bare W(110) versus amorphous Si3N4 with 4.3 NH2 and 4.3 NH per nm², initial uptake of tricarbonyl(cycloheptatriene)molybdenum after the inhibitor (dimethylamino)trimethylsilane (100 Pa; a layer with a one-molecule gap in each cell wherever it stays), precursor at 10 Pa | transition-state theory on r2SCAN+rVV10 (no better than guessing on published processes) (remark: this method missed its lab check on sticking probabilities; first steps on ideal surfaces, not a film's selectivity; one patch of a glass that a learned potential made; the slab has a lower form; this approach missed its lab check on selectivity; uptake on W(110) may be too high) | log10 of the uptake rate on W(110) over that on Si3N4 (150 °C): 13.5 | log10 of the uptake rate on W(110) over that on Si3N4 (250 °C): 12.0 | log10 of the uptake rate on W(110) over that on Si3N4 (350 °C): 11.0